DFT results

Zn₅RhCa in P4/mmm, No. 123 / PBEsol / density of states within about 0.2 eV of the Fermi energy 0.487 states/eV per atom
Ta₂Hf₂C₃ in I4/mmm, No. 139 / r²SCAN / density of states within about 0.2 eV of the Fermi energy 0.521 states/eV per atom
A15 V3Si in Pm-3n, -2% uniaxial strain along [110] / MS-PBEl / density of states within about 0.2 eV of the Fermi energy 1.395 states/eV per atom / strain-induced change in total energy 1.146 meV per atom / axial stress under uniaxial loading (tensile positive) -2.648 GPa
ZrCu₂P₂ in P-3m1, No. 164, +1.5% [0001] uniaxial strain / HSE06 / density of states within about 0.2 eV of the Fermi energy 0.092 states/eV per atom / strain-induced change in total energy 2.080 meV per atom / axial stress under uniaxial loading (tensile positive) 2.852 GPa